First-principles data

Calculations on C on O's site next to Si on Zr's site in monoclinic ZrO2 (P21/c) (charge +3, spin 1/2, on the O site with 3 Zr at a mean 2.09 Å, about C1 symmetry, nucleus: O with 1 C at 1.33 Å and 2 Zr at 2.13 to 2.35 Å, 1.33 Å from the atom with the most spin) with PBEsol on HSE06 geometries yield a ¹⁷O Fermi contact term of -9.11 MHz, a ¹⁷O anisotropic HFCC A$_{aniso}$ (A∥ = A$_{iso}$ + 2A_aniso) of -20.2 MHz, an e²qQ/h for ¹⁷O of -6.71 MHz and a net spin within the atom's Voronoi cell of 0.127 electrons.

Calculations on a surface Ga atom (bonded to 4 O, and to N of the adsorbate; 1.9 Å below the adsorbate-free surface's top heavy atom) beside the adsorbed product of the step O-Sn(NMe2)3* + H2O → O-Sn(NMe2)2(OH)* + HNMe2 (earlier: Sn(NMe2)4 binds at O-H and loses NMe2 as HNMe2) on hydroxylated β-Ga2O3(010), with 5.8 terminal OH and 5.8 bridging OH per nm² (coverage 0.73 per nm²) with r2SCAN ΔSCF on r2SCAN+rVV10 geometries (remark: its lab check passed, but had no case like this; the product may have lower forms) yield a Ga 2p3/2 chemical shift referenced to the substrate's own Ga 2p3/2 line of 0.05 eV, a ΔBE_initial(Ga 2p3/2) vs. substrate peak of 0.20 eV and a Ga 2p3/2 final-state shift vs. the substrate line of -0.15 eV.

Calculations on Nb(N(CH$_{3}$)$_{2}$)5 + CH$_{3}$OH → Nb(N(CH$_{3}$)$_{2}$)4(CH$_{3}$O) + HN(CH$_{3}$)$_{2}$ (gas phase) with PBE0-D3(BJ)//ωB97X-D3(BJ) (remark: the same calculation in ωB97M-V missed its lab check on activation energies) yield an activation enthalpy at 298 K relative to the separated reactants on the singlet surface of -8.4 kJ mol⁻¹.

Calculations on a recoiling As atom in ordered In$_{0.5}$Ga$_{0.5}$As (CuAu-ordered ZB, first shell 2 Ga and 2 In, 144 atoms per supercell, 0 K, recoil direction [1 -0.03 0.14], 47° off the closest bond, b = 1.8 Å from the Ga atom 4.5 Å downstream) with r2SCAN molecular dynamics yield a peak displacement of the struck atom (6.91 eV recoil) of 1.80 Å, a peak displacement of the struck atom (8.29 eV recoil) of 2.30 Å, a peak displacement of the struck atom (9.95 eV recoil) of 3.05 Å, a peak displacement of the struck atom (10.9 eV recoil) of 3.29 Å and a peak displacement of the struck atom (11.9 eV recoil) of 4.30 Å.